Calculated properties

compound; space group; system; theory; electron affinity [eV]
(010) Tl2Cu2HfSe4 surface; C2/m; film 5.8 angstroms in thickness; PBEsol; 3.84
NbGaF6; -; (001)-oriented slab, thickness: approx. 13 Å, indexing: ordered cell, substitution: Cl for outermost F; WC; 4.33